{"formula": "added Sn atom in a-Si3N4", "case": "total cell charge +2, mean over cells of the lowest-energy site", "xc": "DFT (r2SCAN)", "remark": "this method missed its lab check; a learned potential made the glass; the guest binds to a flaw of the glass in some cells", "nearest-neighbour distance from Sn [Å]": 2.18}
{"formula": "added Sn atom in a-Al2O3", "case": "total cell charge +2, mean over cells of the lowest-energy site", "xc": "DFT (r2SCAN)", "remark": "this method missed its lab check; a learned potential made the glass", "nearest-neighbour distance from Sn [Å]": 2.06}
{"formula": "Co", "sg": "P63/mmc", "case": "Sn on Co's site at the prismatic ⟨a⟩ edge dislocation, Burgers vector 1/3⟨11-20⟩, line along [0001], glide plane (1-100), one defect per 8.2 Å of line", "xc": "RPBE", "nearest-neighbor distance of Sn at the dislocation core [Å]": 2.55, "Löwdin atomic charge of Sn at the dislocation core [e]": -0.72, "local magnetic moment of Sn at the dislocation core (Hirshfeld partitioning) [Bohr magnetons]": 0.09, "core-centre distance of the minimum-energy site [Å]": 1.4, "excess Voronoi volume of its most stable site in the clean dislocation core [%]": 18.3}
{"formula": "hexagonal SiC", "sg": "P63mc, #186", "case": "Sn_Si at a 30° Si-core Shockley partial on the (0001) basal plane, 4H polytype, Burgers vector 1/3⟨1-100⟩, line along ⟨11-20⟩, glide plane (0001), core structure: glide set, with its core atoms paired along the line, one defect per 12.3 Å of line", "xc": "DFT (r2SCAN)", "dNN(Sn) at the dislocation core, q = 0 [Å]": 2.11, "Löwdin charge on Sn at the dislocation core in charge state 0 [e]": 1.13, "distance from the dislocation core center to the most stable site, q = 0 [Å]": 2.7, "Voronoi excess volume, before segregation, of its most favourable core site at charge 0 [%]": 4.3}
{"formula": "Ru", "sg": "P63/mmc", "case": "Sn on Ru's site at the prismatic ⟨a⟩ edge dislocation, Burgers vector 1/3⟨11-20⟩, line along [0001], glide plane (1-100), one defect per 8.5 Å of line", "xc": "DFT (PBEsol)", "nearest-neighbor distance of Sn at the dislocation core [Å]": 2.65, "Löwdin atomic charge of Sn at the dislocation core [e]": -0.29, "core-centre distance of the minimum-energy site [Å]": 1.6, "excess Voronoi volume of its most stable site in the clean dislocation core [%]": 21.2}
{"formula": "cubic W", "sg": "Im-3m, #229", "case": "substitutional Sn on the W site at the 1/2⟨111⟩ edge dislocation, slip vector 1/2⟨111⟩ on (110), line sense along ⟨112⟩, one defect per 7.7 Å of dislocation length", "xc": "DFT (PBEsol)", "nearest-neighbor distance of Sn at the dislocation core [Å]": 2.76, "Löwdin atomic charge of Sn at the dislocation core [e]": -0.34, "core-centre distance of the minimum-energy site [Å]": 1.8, "excess Voronoi volume of its most stable site in the clean dislocation core [%]": 16.7}
{"formula": "Sn dissolved interstitially in amorphous silicon nitride SiN:H with 20% H", "case": "total cell charge +3, mean over cells of the lowest-energy site", "xc": "DFT (r2SCAN)", "remark": "this method missed its lab check; the glass is a bond-switching model; charge or spin leaves the guest in some cells; the guest binds to a flaw of the glass in some cells", "nearest-neighbour distance from Sn [Å]": 2.16}
{"formula": "cubic Mo", "sg": "Im-3m, #229", "case": "Mo-site Sn impurity at the screw dislocation (b = 1/2⟨111⟩), b = 1/2⟨111⟩, line direction ⟨111⟩, defect spacing of 8.1 Å along the line", "xc": "DFT (PBEsol)", "nearest-neighbor distance of Sn at the dislocation core [Å]": 2.71, "Löwdin atomic charge of Sn at the dislocation core [e]": -0.37, "core-centre distance of the minimum-energy site [Å]": 1.6, "excess Voronoi volume of its most stable site in the clean dislocation core [%]": 3.3}
{"formula": "Ge", "sg": "Fd-3m", "case": "Sn on Ge's site at the Lomer edge dislocation, Burgers vector 1/2⟨110⟩, line along ⟨110⟩, glide plane (001), core structure: 5/7 ring, one defect per 16.1 Å of line", "xc": "DFT (r2SCAN)", "remark": "the crystal between the cell's cores is strongly sheared", "dNN(Sn) at the dislocation core, q = 0 [Å]": 2.67, "Löwdin charge on Sn at the dislocation core in charge state 0 [e]": 0.24, "distance from the dislocation core center to the most stable site, q = 0 [Å]": 2.8, "Voronoi excess volume, before segregation, of its most favourable core site at charge 0 [%]": 22.3}
{"formula": "cubic Ir", "sg": "Fm-3m, #225", "case": "substitutional Sn on the Ir site at the 1/2⟨110⟩ edge dislocation, slip vector 1/2⟨110⟩ on (111), line sense along ⟨112⟩, one defect per 9.4 Å of dislocation length", "xc": "DFT (PBEsol)", "nearest-neighbor distance of Sn at the dislocation core [Å]": 2.61, "Löwdin atomic charge of Sn at the dislocation core [e]": -0.27, "core-centre distance of the minimum-energy site [Å]": 2.2, "excess Voronoi volume of its most stable site in the clean dislocation core [%]": 6.9}
{"formula": "an extra Sn atom in amorphous AlN", "case": "charge +2, mean over cells' lowest sites", "xc": "DFT (r2SCAN)", "remark": "this method missed its lab check; a learned potential made the glass", "nearest-neighbour distance from Sn [Å]": 2.08}
{"formula": "Rh", "sg": "Fm-3m", "case": "Sn on Rh's site at the 1/2⟨110⟩ 60° dislocation, Burgers vector 1/2⟨110⟩, line along ⟨110⟩, glide plane (111), one defect per 8.0 Å of line", "xc": "DFT (PBEsol)", "nearest-neighbor distance of Sn in the bulk [Å]": 2.7, "Löwdin charge of Sn in the bulk [e]": -0.21}
{"formula": "cubic GaP", "sg": "F-43m, #216", "case": "tin on the gallium sublattice at the Ga-core Lomer dislocation, Burgers vector 1/2⟨110⟩, line along ⟨110⟩, glide plane (001), core structure: 5/7 ring, one defect per 15.4 Å of line", "xc": "DFT (r2SCAN)", "remark": "the crystal between the cell's cores is strongly sheared", "nearest-neighbour distance of Sn in the bulk, charge state +1 [Å]": 2.5, "q_Löwdin(Sn), bulk, defect charge +1 [e]": 0.58}
{"formula": "an extra Sn atom in amorphous SiOₓ with x = 1.5", "case": "charge +1, mean over cells' lowest sites", "xc": "DFT (r2SCAN)", "remark": "this method missed its lab check; the glass is a bond-switching model", "nearest-neighbour distance from Sn [Å]": 2.35}